First-principles data

orthorhombic perovskite EuNbO3 by r²SCAN → reflectance (λ = 450 nm) 4 %, reflectance (λ = 550 nm) 28 %, reflectance (λ = 633 nm) 42 %, reflectance (λ = 650 nm) 43 %